First-principles data

Q: What does r²SCAN+rVV10 give for Tl3AsS4 fangite?
A: The ρ is 6.23 g/cm³, the energy above the lowest-energy combination of other phases is -29 meV per atom and the cohesive energy per atom is 3.18 eV per atom.
When it is measured, the density is 6.2 g/cm³.

Task: estimate the DFT (r2SCAN) result for Pd3Bi (Pmma, #51).
Answer: ρ 12.69 g/cm³, energy above the lowest-energy combination of other phases -2 meV per atom, cohesive energy per atom 3.89 eV per atom and density of states at the Fermi level 0.43 per eV per atom